GGA-PBE run on trigonal Cd4SeTe3 (P3m1, No. 156), -2% biaxial strain in the (0001) plane finished: mean atomic volume = 34.2 Å^3/atom
PBE+D3 run on SrPb (Cmcm), +1% uniaxial strain along [100] finished: computed bandgap = 0.00 eV